Calculations on CsCl-type PtSc with GGA-PBE yield a C44 of 52.88 GPa, a Poisson's ratio (Hill) of 0.362, an aggregate compressional wave velocity V_P of 4.185 km/s, a polycrystalline shear wave velocity of 1.944 km/s and a Debye temperature (elastic) of 248.8 K. Experiment gives PtSc (Pm-3m) a Debye temperature of 227 K (CsCl type, calorimetric, extrapolated to 0 K).